DFT results

[LAK with a full core hole on r2SCAN geometries] amorphous-phase In2O3, O atom (neighbours In at 2.11 Å (which has 6 O), In at 2.11 Å (6 O), In at 2.16 Å (6 O), In at 2.35 Å (6 O)), defect-free, quenched sample 4, 1 eV broadening, energy scale calibrated to ZnO's measured peak (remark: such values missed their lab check; a learned potential made the glass): onset of the O K-edge absorption (where the cross-section reaches 0.25 Mb) = 531.88 eV, centroid of the O K-edge absorption (over 528 to 548 eV) = 537.92 eV, peak energy of the O K-edge absorption (1st of 2 peaks) = 533.6 eV, peak energy of the O K-edge absorption (2nd of 2 peaks) = 538.4 eV
[r2SCAN] Zn-Ti co-doped wurtzite AlN with 16.7% Zn and 16.7% Ti on the cation sites, (0001) film at +1% biaxial strain, one quasi-random Al32Zn8Ti8N48 cell, single domain (remark: not checked against measurements): piezoelectric constant e33 = 1.82 C/m², piezoelectric constant e31 = -0.44 C/m², piezoelectric constant e15 = -0.16 C/m², piezoelectric constant e31,f of a clamped film = -1.23 C/m²
[ωB97M-V//PBE0-D3(BJ)] gas-phase reaction SiH3OCH(CH3)2 → SiH2OCH(CH3)2 + H (remark: not checked against measurements): reaction enthalpy at 298 K = 387.7 kJ/mol
[ωB97X-D3(BJ)] gaseous GeH(CF3), name: hydrido(trifluoromethyl)germanium: Ge-H distance = 1.582 Å, Ge-C distance = 2.056 Å, C-Ge-H angle = 89 degrees
[HSE06] 4H-silicon carbide, Mg on the Si site (MgSi), 4H polytype, charge 0, spin 1, on the quasi-cubic site of Si, about Cs symmetry (remark: such values missed their lab check; not corrected for spin contamination): zero-field splitting D (spin-spin part only) = 1639 MHz, size of the zero-field splitting E (spin-spin part only) = 210 MHz
[optB86b-vdW on r2SCAN geometries] tetragonal WSi2 (tungsten disilicide) (I4/mmm, No. 139), solute Cu atoms, rich limits set by the pure elements or spontaneous vacancies, ignoring other compounds (remark: the same calculation in r2SCAN missed its lab check; may not be converged with the cell's size; this route is in doubt): equilibrium activation energy of diffusion by W vacancies, from its most stable site (W-rich) = 11.38 eV, equilibrium activation energy of diffusion by Si vacancies, from its most stable site (W-rich) = 2.52 eV, equilibrium activation energy of diffusion by W vacancies, from its most stable site (Si-rich) = 9.08 eV, equilibrium activation energy of diffusion by Si vacancies, from its most stable site (Si-rich) = 2.98 eV
[HSE06 on r2SCAN geometries] F-43m InP containing 6.1×10²⁰ cm⁻³ of Te_P defects (3.12% of P sites), periodic array of neutral dopants, at the undoped r2SCAN+rVV10 lattice, no spin-orbit coupling (remark: this method missed its lab check; the sampled k-points may miss some valleys): Fermi level above the valence band edge = 2.364 eV, rise of the absorption edge = 1.075 eV, optical effective mass of the electrons = 0.266 m_e, unscreened plasma energy = 1.78 eV
[r2SCAN] layered hexagonal (held flat) GaN with B on 16.7% of the cation sites, clamped to the wurtzite phase's (0001) plane at -3% biaxial strain, one quasi-random Ga40B8N48 cell (remark: not checked against measurements): lattice constant a = 2.984 Å, lattice constant c = 6.236 Å